Computed values

Q: What does HSE06 give for BaKMo6Te6 (space group P-6)?
A: The atomic volume is 26 Å^3/atom.

Task: estimate the LDA result for MgOPb3 (space group Pm-3m).
Answer: atomic volume 24 Å^3/atom

Q: What does r2SCAN give for AgCd2Cu3Si2Te8 (space group C2)?
A: The atomic volume is 29 Å^3/atom.

Q: What does LDA give for IrPdPt2Si4 (space group Pm) (+1% (010) biaxial strain)?
A: The atomic volume is 14 Å^3/atom.